crystal & symmetry & case & functional & result \\
\hline
Cu₄Mo & I4/m & lattice fixed to that of MoNi₄ & vdW-DF2 & density of states within about 0.2 eV of the Fermi level 0.963 states/eV per atom \\
LaIrSiN & P4/nmm & - & HSEsol & density of states within about 0.2 eV of the Fermi level 0.214 states/eV per atom \\
hexagonal tungsten carbide & P-6m2 & +3% (11-20) biaxial strain, out-of-plane dimension fixed & DFT-r2SCAN & density of states within about 0.2 eV of the Fermi level 0.124 states/eV per atom; energy relative to the unstrained cell 56.41 meV/atom; mean in-plane stress, positive in tension 27.10 GPa \\
AlHf₂Ti & P4/mmm & - & SCAN & density of states within about 0.2 eV of the Fermi level 0.819 states/eV per atom; mean Fermi velocity 2.442 10⁵ m/s \\
IrSi₂Ta & Pmc2₁ & - & DFT-HSE06 & density of states within about 0.2 eV of the Fermi level 0.172 states/eV per atom \\
AgCuO₂ & Pmmm & - & DFT-PBEsol & density of states within about 0.2 eV of the Fermi level 0.495 states/eV per atom; mean Fermi velocity 3.362 10⁵ m/s; Drude plasma energy (mean over directions) 3.592 eV; resistivity times mean free path, ρλ (mean over directions) 13.88 10⁻¹⁶ Ω m² \\
AlCMo & P4/nmm & - & TM & density of states within about 0.2 eV of the Fermi level 0.483 states/eV per atom \\
CdMg₂ & C2/c & lattice fixed to that of Mg₂Rh & DFT-PBEsol & density of states within about 0.2 eV of the Fermi level 0.265 states/eV per atom; Drude plasma energy (mean over directions) 7.011 eV; resistivity times mean free path, ρλ (mean over directions) 11.28 10⁻¹⁶ Ω m² \\
ScTe & P63/mmc & +1.6% biaxial strain in the (0001) plane & DFT-PBEsol & density of states within about 0.2 eV of the Fermi level 0.552 states/eV per atom; energy relative to the unstrained cell 3.073 meV/atom; mean in-plane stress, positive in tension 1.271 GPa \\
MoTa₇ & Cmmm & -2.4% (010) biaxial strain, out-of-plane dimension fixed & rev-vdW-DF2 & density of states within about 0.2 eV of the Fermi level 1.118 states/eV per atom \\
Si₄TaTi & Cm & - & rMS-RPBEl & density of states within about 0.2 eV of the Fermi level 0.418 states/eV per atom \\
CoIn₂NiSb₂ & R3m & +1% (10-10) biaxial strain, out-of-plane dimension fixed & DFT-r2SCAN & density of states within about 0.2 eV of the Fermi level 0.318 states/eV per atom; energy relative to the unstrained cell 2.730 meV/atom; mean in-plane stress, positive in tension 2.138 GPa \\